First-principles data

| formula | space group | case | theory | formation energy [eV/atom] | expt. |
|---|---|---|---|---|---|
| hexagonal As2FeHf2 | P63/mmc | - | r²SCAN | -0.7 | - |
| orthorhombic P3Ru2Ti | Pnma | no spin | r2SCAN+rVV10 | -0.8 | - |
| Ni2TiO5 | P1 | - | r2SCAN+U | -1.8 | - |
| hexagonal BaCoInO4 | P63 | - | r2SCAN+U | -1.9 | - |
| B-type Lu2O3 | - | no spin | r²SCAN | -3.8 | Lu2O3 (Ia-3): formation enthalpy = -452.8 kcal/mol (298 K, combustion calorimetry) |
| trigonal CuGa2Si2 | P-3m1 | - | r²SCAN | 0.1 | - |
| tetragonal Al4PtRh2Ru | P4/mmm | - | r²SCAN | -1.1 | - |
| monoclinic MgO6SnZr2 | P21/m | - | r2SCAN+rVV10 | -3.1 | - |
| VP | P63/mmc | - | r2SCAN+rVV10 | -0.8 | - |
| monoclinic Co2IrO4 | C2/m | - | r2SCAN+U | -1.0 | - |
| tetragonal Cu2O5Si | P4/nmm | - | r²SCAN | -1.4 | - |
| tetragonal Ge2Ru2Sc | I4/mmm | - | r²SCAN | -0.5 | - |
| Mn3InGaAs4 | Pm | - | r2SCAN+rVV10 | -0.4 | - |
| magnesite (CMgO3) | R-3c | - | r²SCAN | -2.2 | formation enthalpy = -1095.8 kJ/mol (298 K) |
| monoclinic K2NaO8RbRu2 | P21/c | - | r²SCAN | -1.5 | - |
| rhombohedral MnRu3Si4 | R3 | - | GGA-PBEsol | -0.6 | - |
| YGe3N3 | C2 | - | r²SCAN | -0.5 | - |
| LiSr2IO6 | Fm-3m | - | r²SCAN | -2.0 | - |
| monoclinic P5Pd3Ru | P21/c | - | r2SCAN+rVV10 | -0.5 | - |
| tetragonal AsIrMn4Ni | P4/mmm | - | r²SCAN | -0.3 | - |
| rhombohedral Be4CaP2Si | R-3m | - | r²SCAN | -0.4 | - |
| orthorhombic Ca2MgO3 | Cmcm | no spin | r²SCAN | -3.0 | - |
| rhombohedral ScW | R-3m | - | r²SCAN | 0.2 | - |
| monoclinic CaF2P2Pt3 | C2/m | - | r²SCAN | -1.8 | - |
| T2-Al2C2Mg | - | - | r²SCAN | -0.2 | - |
| monoclinic Ca2O5Ru | P21/c | - | r²SCAN | -2.2 | - |
| orthorhombic CdTe | Pnma | - | r2SCAN+rVV10 | -0.4 | CdTe (ZnS type, F-43m): formation enthalpy = -24.33 kcal/mol (298 K) |
| orthorhombic La3Ni4 | Cmcm | - | r²SCAN | -0.3 | - |
| monoclinic OsSbTe | P21 | - | r2SCAN+rVV10 | -0.1 | - |
| monoclinic MnSi | P21/c | - | r²SCAN | -0.2 | MnSi (P213): formation enthalpy = -60 kJ/mol, or -0.311 eV/atom |
| rhombohedral GaO3Sn | R-3 | - | r²SCAN | -1.6 | - |
| hexagonal Cu2Hf | P63/mmc | no spin | r²SCAN | -0.1 | - |